crystal; space group; system; method; remark; result
Hf3Ti2S5Se5; Cm; two-dimensional (2D) nanosheet, layer number N = 1; rVV10; -; ionisation energy 5.69 eV
ZrNi4Ag; F-43m; neutral vacant Ag site (Vac_Ag), 24 atoms per supercell; rVV10; -; density of states N(E) averaged over approximately EF ± 0.4 eV 0.870 states/eV per atom
Y3Sc2; R-3m; (11-20) surface, 5.1 Å film; HSE06; doubtful: it includes the strain energy of another functional's geometry; surface formation energy 1.13 J/m²
Ti5Ta5W2; C2/m; Sc incorporated on the Ta sublattice (Sc_Ta) (site 1 of 3), 1 out of 15; r2SCAN; -; density of states N(E) averaged over approximately EF ± 0.4 eV 1.276 states/eV per atom
SrS2; C2/c; Cl substituting for S, 1 in 16; rev-vdW-DF2; doubtful; "M_tot per cell 0.333 μ_B; highest spin moment of any atom 0.086 μ_B"
Ca3MgF8; Immm; -; PBE0; -; "GH 26.35 GPa; VRH-averaged elastic modulus E 70.56 GPa; mixing energy relative to MgF2 and CaF2 in the P42/mnm structure 24.37 meV atom⁻¹; Poisson's ratio (Voigt–Reuss–Hill average) 0.339; longitudinal acoustic velocity (polycrystalline average) 6.220 km/s; transverse elastic wave velocity in the polycrystal 3.070 km/s"
Ag3In; C2/m; Ga substituting for In, 1 in 8; HSE06; -; density of states N(E) averaged over approximately EF ± 0.4 eV 0.272 states/eV per atom
Hf4Zn5GaAl6; Fmmm; intermediate defect pair; PBEsol; doubtful: the average over energy may be far from the value at the Fermi level itself, and can even change the other way; density of states N(E) averaged over approximately EF ± 0.4 eV 0.274 states/eV per atom